Computed values

When a single Al adatom at an A step (with a square microfacet), with Co in every second site of its edge, of Al(111) is calculated with RPBE (remark: the same calculation in r2SCAN+rVV10 missed its lab check on barriers; the adatom is metastable, as it's lower once it enters or rearranges the surface; it may sink or react before it hops; probably depends on the cell's size; the clean slab's structure differs between functionals; the added element's arrangement is assumed), the edge-diffusion activation barrier at the lower step edge (hop mechanism) is 0.467 eV.

We ran PBEsol on a single Ir adatom at an A step (with a square microfacet), with Si in every second site of its edge, of Ir(111) (remark: the same calculation in r2SCAN+rVV10 missed its lab check on barriers; the added element's arrangement is assumed) and found that its edge-diffusion activation barrier at the lower step edge (hop mechanism) is 1.320 eV, its descent saddle-point energy for the hop mechanism, relative to the upper-edge adsorption site is 0.181 eV and its descent saddle-point energy for the exchange mechanism, relative to the upper-edge adsorption site is 0.039 eV.

When a single Rh adatom at an A step (with a square microfacet), with Ru in every second site of its edge, of Rh(111) is calculated with r2SCAN+rVV10 (remark: this method missed its lab check on barriers; the program warned about an electronic state; the slab's magnetism may be an artefact; the added element's arrangement is assumed), the edge-diffusion activation barrier at the lower step edge (hop mechanism) is 0.828 eV.

When one adsorbed Cu atom at a B-type step (triangular microfacet) of Cu(111) with an alternating Cu–Bi step edge is calculated with PBEsol (remark: the same calculation in r2SCAN+rVV10 missed its lab check on barriers; the adatom is metastable, as it's lower once it enters or rearranges the surface; it may sink or react before it hops; the adatom is partly embedded, or the surface buckles under it; the added element's arrangement is assumed), the edge-diffusion activation barrier at the lower step edge (hop mechanism) is 0.227 eV.